DFT results

According to PBEsol+D3, Bi$_{3}$In$_{4}$S$_{12}$Sb (Pm, #6) (remark: doubtful: it includes the strain energy of another functional's geometry) has an energy of mixing from InSbS3 and InBiS3 in the Pnma structure of 0.955 meV/atom.
At the r2SCAN+D3(BJ)-ATM level, BiIn$_{4}$S$_{12}$Sb$_{3}$ (Pm, #6) shows an energy of mixing from InSbS3 and InBiS3 in the Pnma structure of 1.568 meV/atom.